First-principles data

Compound  System  Method  Remark  Energy of the heaped or upright form less the flat-lying form [eV]
cluster of 4 Au atoms on Ag(111)  adsorbed without reacting with the surface  r2SCAN+rVV10  this method missed its lab check; a larger cell may hold a lower, longer shape  0.53